Simulation summary

formula  system  functional  remark  result
model SiOCH: methylated a-SiO2, 2.8 Si-CH3 nm⁻², 1.4 OH nm⁻²  reaction O-H* + Ru(EtCp)2 → O-Ru(EtCp)* + EtCpH (Ru(EtCp)2 = bis(ethylcyclopentadienyl)ruthenium) at a full inhibitor layer of (dimethylamino)dimethyl(octyl)silane (bound by SiMe2(nOct)(NMe2) + H* → SiC10H23* + C2H7N; 0.7 per nm²), A = 1.45 nm² per cell  rev-vdW-DF2//r2SCAN+rVV10  not checked against measurements; one patch of a glass that a learned potential made; the slab may have a lower form  TS energy relative to separated reactants 1.70 eV; activation energy from the adsorbed state 2.32 eV; TS energy on the inhibited surface relative to that on the uninhibited surface, each at its best site 0.50 eV; ΔE, separated reactants → adsorbed products 0.89 eV; ΔE_r for non-interacting reactants going to non-interacting products 2.57 eV
amorphous Si3N4 with 4.3 NH2 and 4.3 NH per nm²  reaction [C4H10O3Si]H* + HfCp(NMe2)3 → [C4H10O3Si]Hf(C5H5)(NMe2)2* + HNMe2 (HfCp(NMe2)3 = (cyclopentadienyl)tris(dimethylamido)hafnium) at a full inhibitor layer of butyltrihydroxysilane (bound by Si(nBu)(OH)3 + NH2* → SiC4H11O3* + NH3; 3.4 per nm²), less one molecule per cell,, 1.16 nm² cell  rev-vdW-DF2//r2SCAN+rVV10  not checked against measurements; its edge-sharing tetrahedra may be unusually reactive; one patch of a glass that a learned potential made; the reference layer relaxed to a lower form; the slab has a lower form  TS energy relative to separated reactants -0.97 eV; activation energy from the adsorbed state 0.15 eV; ΔE, separated reactants → adsorbed products -1.58 eV; ΔE_r for non-interacting reactants going to non-interacting products -1.32 eV
Cu2O(100) with a bridging OH density of 5.6 nm⁻², as a model of the native oxide on Cu  reaction [C4H9O3P]H* + HfCl4 → [C4H9O3P]HfCl3* + HCl at a full inhibitor layer of butylphosphonic acid (bound by BuPO3H2 + OH* → PC4H10O3* + H2O; 5.6 per nm²), A = 1.43 nm² per cell  r2SCAN+rVV10  not checked against measurements; from a constrained structure, not a true saddle  TS energy relative to separated reactants 4.09 eV; activation energy from the adsorbed state 4.41 eV
Cu(111) (clean surface)  reaction Ru(tmm)(CO)3 → Ru(tmm)(CO)2* + CO* (Ru(tmm)(CO)3 = tricarbonyl(trimethylenemethane)ruthenium) at a full inhibitor layer of ethanethiol (bound by EtSH → C2H5S* + ½ H2; 6.1 per nm²), less one molecule per cell,, A = 1.48 nm² per cell  rev-vdW-DF2//r2SCAN+rVV10  not checked against measurements; a surface atom is drawn up, over an unknown barrier; from a constrained structure, not a true saddle  TS energy relative to separated reactants 1.10 eV; activation energy from the adsorbed state 1.54 eV; TS energy on the inhibited surface relative to that on the uninhibited surface, each at its best site 1.17 eV